Calculated properties

La2PdGe2 (space group C2/m); HSE; density of states within about 0.4 eV of the Fermi level: 0.420 states/eV per atom
TiNb3Ni4 (space group I4mm); HSE; calculated band gap: 0.0 eV
Na2TlNbO4 (space group I-42m), neutral Ne interstitial, 32-atom cell; HSE; calculated widest gap near the Fermi level: 4.446 eV; calculated gap between filled and empty levels: 4.446 eV
TiZrNiSi3 (space group Pm); r²SCAN; volume: 15 Å³ per atom
W3Mo (space group Fm-3m); BEEF-vdW (remark: doubtful); density of states within about 0.4 eV of the Fermi level: 0.569 states/eV per atom
AuAg2 (space group I41/amd), V_Ag^0 (next to 8 Ag and 4 Au), Ag-rich environment, 24 atoms per supercell; DFT-LDA (remark: doubtful: it includes the strain energy of another functional's geometry); formation energy: 1.5 eV
rock-salt TaC (space group Fm-3m), Fe_Ta, 1-in-16 replacement; r²SCAN; lattice constant a: 4.455 Å; mean distance from the doped site to its 6 nearest neighbours: 2.229 Å; change in volume per atom: -0.473 %
Ta4VGe3 (space group C2/c), neutral Ge vacancy (next to 2 Ge and 8 Ta), 32-atom cell; HSE12; density of states within about 0.4 eV of the Fermi level: 0.353 states/eV per atom
La2Si2O7 (space group C2/m), (110) surface, 17.0 Å film; GGA-PBEsol; calculated band gap: 4.1 eV
Ti3NbGe5Si3 (space group P2), Bi_Ge (next to 4 Ge, 1 Nb, 5 Si and 4 Ti), 1-in-15 replacement; optB86b-vdW (remark: doubtful: it includes the strain energy of another functional's geometry); substitution energy: 1.8 eV
Ti2PdCu2 (space group P4/nmm), (110) slab, 9.0 Å thin film; HSE; calculated band gap: 0.0 eV
Na5HCl3F (space group Cm); r²SCAN; electron effective mass: 0.73 electron masses